Calculated properties

r²SCAN+rVV10 gives YInSe$_{3}$ (P3m1, No. 156) an isochoric specific heat capacity (298 K) of 0.271 kJ/(kg K).
DFT-r2SCAN gives MgMnHfSe4 (Imma) an isochoric specific heat capacity (298 K) of 0.290 kJ/(kg K).
r²SCAN+U+rVV10 gives W$_{2}$OF$_{8}$ (P1, No. 1) an isochoric specific heat capacity (298 K) of 0.408 kJ/(kg K).
r²SCAN+rVV10 gives Ba2TmInSe5 (Cmc21) an isochoric specific heat capacity (298 K) of 0.228 kJ/(kg K).